Computed values

1. clean TiN(100), reaction C2H5S* → C2H5* + S* at a full inhibitor layer of diethyl sulfide (bound by Et2S → C2H5S* + C2H5*; 2.2 per nm²), A = 1.78 nm² per cell: r2SCAN+rVV10 (remark: the reference surface relaxed to a lower form) Bader partial charge on the reacting Ti atom in the transition-state structure 1.88 e, Bader partial charge on the reacting S atom in the transition-state structure -0.80 e, Bader partial charge on the reacting C atom in the transition-state structure -0.16 e